Computed values

amorphous In_4Ga_1Zn_1O_x | DFT (r2SCAN) (remark: a learned potential made the glass) | average coordination number of O 3.64
the gas-phase oxidative addition Ru(PhEt) + CH3OH → RuH(CH3O)(PhEt), PhEt: ethylbenzene | transition-state theory with Eckart tunneling on r2SCAN-D4//ωB97X-D3(BJ) (ωB97X-V for some structures) (remark: the same calculation in ωB97M-V missed its lab check on rates; needs a change of spin, so may be far slower; may be far slower at low pressure) | log₁₀ k$_∞$ at 100 °C (singlet PES, k$_∞$ in cm³ molec⁻¹ s⁻¹) -11.2 | log₁₀ k$_∞$ at 200 °C (singlet PES, k$_∞$ in cm³ molec⁻¹ s⁻¹) -12.2 | log₁₀ k$_∞$ at 300 °C (singlet PES, k$_∞$ in cm³ molec⁻¹ s⁻¹) -12.7 | log₁₀ k$_∞$ at 400 °C (singlet PES, k$_∞$ in cm³ molec⁻¹ s⁻¹) -13.1
substitutional nitrogen impurity (N_O) in an amorphous oxide of In and Ga in the atomic ratio 1:2, at an O site originally bonded to Ga at 1.84 Å, Ga at 1.88 Å, In at 2.17 Å, Fermi level at the conduction band minimum, against ½N2 and ½O2 | DFT (r2SCAN) (remark: a learned potential made the glass; not checked against measurements, and a related check on crystals missed; a single hole may be bound too weakly; one site in one model) | formation energy of the defect in the 0 charge state 4.67 eV
disilicon dinitride oxide (Si$_2$N$_2$O) (Cmc2$_1$), phosphorus atom occupying a silicon lattice site, charge 0, spin 1/2, about C1 symmetry, nucleus: Si with 1 O at 1.62 Å and 3 N at 1.71 to 1.73 Å, 3.02 Å from the atom with the most spin | PBEsol on HSE06 geometries (remark: this charge is never the stable one) | net spin within the atom's Voronoi cell 0.014 electrons
amorphous InGaZnO$_4$ (a-InGaZnO$_4$), Ga atom (bonded to 4 O; 3.27 Å from the defect) at interstitial H (charge +1; as a hydroxyl; nearest metals Ga at 2.5 Å, In at 2.6 Å, In at 2.8 Å, Zn at 2.8 Å and Ga at 2.8 Å) | LAK on r2SCAN geometries (remark: such values missed their lab check; a learned potential made the glass) | ⁷¹Ga C_Q -12.9 MHz
atomic S adsorbed on hydroxylated monoclinic HfO2(-111), with 2.3 terminal OH and 2.3 bridging OH per nm², coverage 0.76 per nm² | RPBE-D3//r2SCAN+rVV10 (remark: not checked against measurements; a bond of the surface opens) | E$_{slab}$+ads − E$_{slab}$ − E$_{ads}$,free -1.96 eV
OH⁻ + ReO$_3$ fragmentation channel in DEA to gaseous ReO$_3$(OH) | CCSD(T)//ωB97X-D3(BJ) (remark: not checked against measurements; some of this molecule's thresholds have a large triples correction) | thermochemical threshold at 0 K 2.77 eV
SiCl$_2$I$_2$(ads) → SiCl$_2$I(ads) + I(ads) on TiSi(210) (Si termination, b < c < a setting) | r2SCAN+rVV10//rev-vdW-DF2 (remark: the same calculation in rev-vdW-DF2 missed its lab check; an adsorbate has partly split; the barrier may be too low, as DFT didn't follow the whole path; it probably has a faster way to split) | forward activation barrier from the adsorbed reactant 0.04 eV
AlH(CH$_3$)$_2$* → AlH(CH$_3$)* + CH$_3$* reaction on aluminum-terminated γ-TiAl(110) | optB88-vdW//rev-vdW-DF2 (remark: the same calculation in rev-vdW-DF2 missed its lab check; only an estimate, as no saddle converged) | forward activation barrier from the adsorbed reactant 0.29 eV | E$_{TS}$ − E(gas-phase reactant) -1.21 eV
ordinary bond between two As atoms in the near-interface region of Al$_2$O$_3$ on (001)-oriented, As-terminated In$_{0.5}$Ga$_{0.5}$As, 1.2 Å into the In0.5Ga0.5As from interface 1, the upper As-terminated (001) face of In0.5Ga0.5As against Al2O3, at a site bonded to 1 As + 1 Ga + 1 In | hybrid DFT (HSE06) (remark: one site in one model; one charge is only metastable; this method missed its lab check) | ε(+1/0) − E$_{VBM}$, a-Al$_2$O$_3$ 3.89 eV | thermodynamic transition level (+1/0), energy below the conduction band minimum of amorphous Al$_2$O$_3$ 1.55 eV
hydrogen-terminated Ge(001)-2×1 surface, reaction SiCl2(g) + H* → SiHCl2* (insertion in a surface bond) at a surface Ge atom, 2.56 nm² cell | transition-state theory on r2SCAN+rVV10 (remark: not checked against measurements) | log10 of the number of barrier crossings per second per free site from the gas at 1 Torr, 300 °C 1.9 | log10 of the number of barrier crossings per second per free site from the gas at 1 Torr, 400 °C 1.9 | log10 of the number of barrier crossings per second per free site from the gas at 1 Torr, 500 °C 1.9 | log10 of the rate constant in s⁻¹ from the adsorbed state at 300 °C 7.4 | log10 of the rate constant in s⁻¹ from the adsorbed state at 400 °C 8.2 | log10 of the rate constant in s⁻¹ from the adsorbed state at 500 °C 8.8
isolated neutral Ar–Hf atom pair, lowest electronic state found, relative to the separate atoms | scalar-relativistic ωB97M-V (remark: not checked against measurements; lacks spin-orbit coupling, which matters here) | potential energy of interaction with the atoms 1 Å apart 142.3 eV | potential energy of interaction with the atoms 1.1 Å apart 95.02 eV | potential energy of interaction with the atoms 1.2 Å apart 63.89 eV | potential energy of interaction with the atoms 1.3 Å apart 43.75 eV | potential energy of interaction with the atoms 1.4 Å apart 30.29 eV | potential energy of interaction with the atoms 1.5 Å apart 21.07 eV
adsorbate-free W(110), one impact of a neutral 5 eV H atom, incident along the normal, aimed at a point 0.1 Å from the highest W atom, on a line that passes 0.10 Å from W at the top and 1.48 Å from W 2.1 Å below the top, slab at 0 K, depths below the host's highest atom, negative above it | r2SCAN molecular dynamics (remark: one trajectory, not a mean; leaves out the loss to the electrons, which may be larger) | slab KE at t = 0.3 fs 0.00 eV | slab KE at t = 2.2 fs 0.00 eV | slab KE at t = 3.9 fs 0.00 eV | slab KE at t = 5.9 fs 0.02 eV | slab KE at t = 6.8 fs 0.08 eV | slab KE at t = 8.7 fs 0.11 eV
vacuum-separated Hf$_{0.5}$Zr$_{0.5}$O$_2$ (011) slab containing 8 cation planes and constructed from the non-centrosymmetric orthorhombic structure (space group Pca2_1), polar axis c, Hf and Zr in alternate planes, with 1 × (O replaced by N on the positive face and O replaced by F on the negative face) per 37 Å² cell | LDA on r2SCAN+rVV10 geometries (remark: not checked against measurements; rough, as the bare film leaves this phase) | energy change from the bare film (per pair of charges put on the faces, taking up HF and NH3 and giving off H2O, negative if favorable) 1.693 eV
MFM capacitor at V = 0 (film: Pca21 HfO$_2$ (001), both electrodes: Au (111)), 8 cation planes thick, fcc Au strained to fit the film, abrupt single-domain model, polarization counted from cubic fluorite | r2SCAN+rVV10 (remark: this method missed its lab check; an electrode reconstructed; includes any change in the interface's bonding) | change in electron Schottky barrier height on polarization reversal (P away from minus toward the electrode) -0.03 eV | Φ$_n$(P away from electrode) − Φ$_n$(P toward electrode), scaled to a thick film -0.03 eV | effective screening length of the metal–ferroelectric interface -0.002 Å
Zn at the Σ11 (113)[1-10] symmetric tilt grain boundary in fcc Ir, substituting for Ir, 2.72 solute atoms per nm² | PBEsol+SOC + Landauer transport (remark: the same calculation in r2SCAN missed its lab check on pure metals' clean boundaries; may not be converged) | increase in resistance-area product over the clean boundary 0.171 fΩ m² | specific resistance 0.500 fΩ m² | R̄ 49.2 % | conductance per area from the Landauer formula 0.9841 ×10¹⁵ S/m²